Computed values

orthorhombic Ca₂Ti₂S₃O₃ (space group Fmm2)
functional: MACE-MPA-0 (machine-learned potential)
remark: doubtful: the cell and its end members may not have kept one structure
energy of mixing from CaTiO3 and CaTiS3 in the I4/mcm structure: -28.20 meV/atom

Ca2Ti2SO5 (space group Fmm2)
functional: DFT (PBEsol)
remark: doubtful: the cell and its end members may not have kept one structure
energy of mixing from CaTiO3 and CaTiS3 in the I4/mcm structure: 14.25 meV/atom